| Formula | Case | Theory | Remark | Result |
|---|---|---|---|---|
| Ga_Si in CoSi2(111) (Si termination, depth 4.5 Å) | - | rev-vdW-DF2 | this method missed its lab check on pure metals; the thin clean slab is slightly more stable with its upper planes slid | reaction energy of Ga-for-Si substitution by GaH3 gas, with 3/2 H2(g) and solid Si as by-products -0.86 eV; E_seg (vs. equivalent site 6.1 Å deep, negative when this site is preferred) 0.00 eV |
| substitutional W on one Si site 2.5 Å below the Si-terminated (112) surface of tetragonal MoSi2 | - | r2SCAN+rVV10 on rescaled rev-vdW-DF2 geometries | the same calculation in rev-vdW-DF2 missed its lab check on pure metals | W_Si defect formation energy with chemical potentials from solid W and solid Si 2.28 eV; E_seg (vs. equivalent site 4.4 Å deep, negative when this site is preferred) -0.45 eV |
| Sn_Ta defect 1.2 Å beneath the Si-terminated (10-12) surface of TaSi2 | tin relaxes away from the ideal site | r2SCAN+rVV10 on rescaled rev-vdW-DF2 geometries | the same calculation in rev-vdW-DF2 missed its lab check on pure metals | ΔE_sub for host + α-Sn(s) → Sn-substituted host + Ta(s) 1.91 eV |
| Al substituting for one Rh atom in the first layer of the Rh(111) surface | - | rev-vdW-DF2 | this method missed its lab check on pure metals | Al_Rh defect formation energy with chemical potentials from solid Al and solid Rh -2.09 eV; E_seg (vs. equivalent site 4.3 Å deep, negative when this site is preferred) -0.43 eV |
| single P-for-Ti substitution 2.8 Å deep in the Si/Ti-terminated C54-TiSi2(131) slab | a < b < c setting, P relaxes off-site | RPBE on rescaled rev-vdW-DF2 geometries | the same calculation in rev-vdW-DF2 missed its lab check on pure metals; metastable, as a structure with a displaced host atom lies lower | reaction energy of P-for-Ti substitution by PH3 gas, with 3/2 H2(g) and solid Ti as by-products 3.46 eV; E_seg (vs. equivalent site 4.6 Å deep, negative when this site is preferred) -0.27 eV |
| substitutional Ge at the Al site 4.2 Å below the Al/Ru-terminated RuAl(110) surface | - | RPBE on rescaled rev-vdW-DF2 geometries | the same calculation in rev-vdW-DF2 missed its lab check on pure metals | Ge_Al defect formation energy with chemical potentials from solid Ge and solid Al 0.55 eV |
| Al_Si in IrSi(011) (Si termination, depth 1.5 Å) | b < a < c setting | rev-vdW-DF2 | this method missed its lab check on pure metals | Al_Si defect formation energy with chemical potentials from solid Al and solid Si 0.28 eV; E_seg (vs. equivalent site 4.5 Å deep, negative when this site is preferred) 0.05 eV |
| In in place of one Mo atom 4.4 Å below the Mo(110) surface | - | BEEF-vdW on rescaled rev-vdW-DF2 geometries | the same calculation in rev-vdW-DF2 missed its lab check on pure metals | reaction energy of In-for-Mo substitution by InH3 gas, with 3/2 H2(g) and solid Mo as by-products -0.95 eV |
| N substituting for one W atom in the first layer of the W(110) surface | nitrogen relaxes away from the ideal site | r2SCAN+rVV10 on rescaled rev-vdW-DF2 geometries | the same calculation in rev-vdW-DF2 missed its lab check on pure metals; metastable, as the impurity lies lower away from the site | reaction energy of N-for-W substitution by NH3 gas, with 3/2 H2(g) and solid W as by-products 0.90 eV; E_seg (vs. equivalent site 4.4 Å deep, negative when this site is preferred) -2.40 eV |
| B_Al in Al3Ta(110) (Al termination, depth 1.1 Å) | - | RPBE on rescaled rev-vdW-DF2 geometries | the same calculation in rev-vdW-DF2 missed its lab check on pure metals | reaction energy of B-for-Al substitution by BH3 gas, with 3/2 H2(g) and solid Al as by-products 1.28 eV; E_seg (vs. equivalent site 4.0 Å deep, negative when this site is preferred) 0.67 eV |
| substitutional Ta impurity at a lattice site 2.1 Å beneath the (111) surface of Cu | - | rev-vdW-DF2 | this method missed its lab check on pure metals | Ta_Cu defect formation energy with chemical potentials from solid Ta and solid Cu 1.24 eV; E_seg (vs. equivalent site 4.1 Å deep, negative when this site is preferred) 0.04 eV |
| Hf-doped stepped Ru(10-15) (one dopant atom on the Ru site 2.3 Å below the surface) | - | BEEF-vdW on rescaled rev-vdW-DF2 geometries | the same calculation in rev-vdW-DF2 missed its lab check on pure metals | Hf_Ru defect formation energy with chemical potentials from solid Hf and solid Ru -1.18 eV; E_seg (vs. equivalent site 3.9 Å deep, negative when this site is preferred) -0.23 eV |